Calculated properties

Task: estimate the GGA-PBEsol result for HfTiBS [P$\bar{3}$m1].
Answer: incompressibility 161 GPa

Q: What does PET-OMat-S (machine-learned potential) give for SrVO$_{2}$ [C2/m] (remark: doubtful)?
A: The incompressibility is 110 GPa.

Q: What does LDA+SOC give for IrRhCdIn [F$\bar{4}$3m]?
A: The incompressibility is 200 GPa.

Q: What does HSE give for BaZnGa$_{3}$ [I$\bar{4}$m2]?
A: The incompressibility is 50 GPa.

Q: What does GGA-PBEsol give for BaIn$_{4}$Bi$_{2}$ [C2/m]?
A: The incompressibility is 29 GPa.

Task: estimate the PET-OMat-S (machine-learned potential) result for Ti$_{2}$IrN [R$\bar{3}$m].
Answer: incompressibility 231 GPa

Q: What does GGA-PBEsol give for CsSnTe3 [P-1]?
A: The incompressibility is 12 GPa.

Task: estimate the PET-MAD-S 1.6 (machine-learned potential) result for K$_{2}$SCl$_{6}$ [Fm$\bar{3}$m].
Answer: incompressibility 17 GPa